monoclinic La₂FeIrPd₂Sb₄ (space group P2₁/m), SL with (m, n) = (2, 2) by DFT-r2SCAN → average bond length from Ir to its 5 closest atoms 2.628 angstrom, average bond length from Fe to its 5 closest atoms 2.517 angstrom